Computed values

When the Er2Fe3Al(11-23) surface (space group R-3m, No. 166) is calculated with DFT-r2SCAN, the surface energy per unit area is 1.58 J/m^2.

We ran DFT-r2SCAN on the (20-21) surface of Zr2CAs (space group P63/mmc) and found that its surface energy per unit area is 1.69 J/m^2.

We ran DFT-r2SCAN on the Nb5Ge(131) surface (space group Cmmm, No. 65) and found that its surface energy per unit area is 2.07 J/m^2.

We ran DFT-r2SCAN on the ordered Zr0.5Ti0.5W2(210) surface (space group F-43m, No. 216) and found that its surface energy per unit area is 3.25 J/m^2.

We ran DFT-r2SCAN on the Fe4CoB2P(112) surface (space group I4/mcm, No. 140) and found that its surface energy per unit area is 2.02 J/m^2.

When the Ca5CuPb3(0001) surface (space group P6_3/mcm, No. 193) is calculated with DFT-PBEsol, the surface energy per unit area is 0.66 J/m^2.

When the (111) surface of Y2GaP (space group Cmcm) is calculated with DFT-r2SCAN, the surface energy per unit area is 0.97 J/m^2.

We ran DFT-r2SCAN on the (100) surface of Lu2ZrO5 (space group C2/m) and found that its surface energy per unit area is 0.64 J/m^2.

We ran DFT-r2SCAN on the Ti6Si2B(10-10) surface (space group P-62m, No. 189) and found that its surface energy per unit area is 2.54 J/m^2.

When the (10-1) surface of Sr2LuPaO6 (space group P21/c) is calculated with DFT-r2SCAN, the surface energy per unit area is 1.23 J/m^2.

When the Sr2Ir2In(111) surface (space group C2/c, No. 15) is calculated with DFT-r2SCAN, the surface energy per unit area is 0.97 J/m^2.

When the (011) surface of Ta6Mo5Co (space group Immm) is calculated with DFT-r2SCAN, the surface energy per unit area is 3.19 J/m^2.

When the Ag2CdSnSeS3(110) surface (space group Pc, No. 7) is calculated with r2SCAN+rVV10, the surface energy per unit area is 0.40 J/m^2.

We ran DFT-PBEsol on the (01-18) surface of Y8TiN6 (space group R-3) and found that its surface energy per unit area is 1.58 J/m^2.

We ran r2SCAN+rVV10 on the AgCd2InS4(001) surface (space group I-42m, No. 121) and found that its surface energy per unit area is 0.69 J/m^2.

When the (120) surface of Y2Ti2O7 (space group P21/c) is calculated with DFT-r2SCAN, the surface energy per unit area is 1.12 J/m^2.

We ran r2SCAN+rVV10 on the (10-2) surface of Ba4AsSBr2 (space group P2/m) and found that its surface energy per unit area is 0.51 J/m^2.

When the CuNi3O6(130) surface (space group Cmmm, No. 65) is calculated with DFT-r2SCAN, the surface energy per unit area is 1.70 J/m^2.

When the Bi2MgO5(021) surface (space group Pbca, No. 61) is calculated with DFT-r2SCAN, the surface energy per unit area is 0.83 J/m^2.

We ran DFT-r2SCAN on the Mg6Ge2Si(015) surface (space group Immm, No. 71) and found that its surface energy per unit area is 0.77 J/m^2.

When the lutetium hafnate(132) surface (space group C2/m, No. 12) is calculated with DFT-r2SCAN, the surface energy per unit area is 1.29 J/m^2.

When the RaAg2GeS4(101) surface (space group I222, No. 23) is calculated with r2SCAN+rVV10, the surface energy per unit area is 0.60 J/m^2.

When the Cu2ZnSiSe2S2(010) surface (space group Pmn2_1, No. 31) is calculated with DFT-r2SCAN, the surface energy per unit area is 0.29 J/m^2.

When the Pb3SnO8(10-10) surface (space group P3_221, No. 154) is calculated with DFT-r2SCAN (remark: perhaps lowered by a distortion), the surface energy per unit area is 0.10 J/m^2.

We ran r2SCAN+rVV10 on the Ag2HgGeTeSe3(101) surface (space group P1, No. 1) (remark: may be polar) and found that its surface energy per unit area is 0.42 J/m^2.

When the (010) surface of NaTmGeO4 (space group Pnma) is calculated with DFT-r2SCAN, the surface energy per unit area is 0.99 J/m^2.

When the NaLu2F7(110) surface (space group Cmm2, No. 35) is calculated with DFT-r2SCAN, the surface energy per unit area is 0.51 J/m^2.

We ran DFT-r2SCAN on the (411) surface of Sr3Ta4O12 (space group Im-3m) and found that its surface energy per unit area is 1.40 J/m^2.

We ran DFT-r2SCAN on the YWN2(112) surface (space group Pnma, No. 62) and found that its surface energy per unit area is 1.84 J/m^2.

When the In2GeS(211) surface (space group I-42d, No. 122) is calculated with r2SCAN+rVV10, the surface energy per unit area is 0.67 J/m^2.

We ran DFT-r2SCAN on the (112) surface of ZrTi2Ga4 (space group I4/mmm) and found that its surface energy per unit area is 1.64 J/m^2.

We ran DFT-r2SCAN on the BiMg2InN4(001) surface (space group Pmn2_1, No. 31) (remark: may be polar) and found that its surface energy per unit area is 1.61 J/m^2.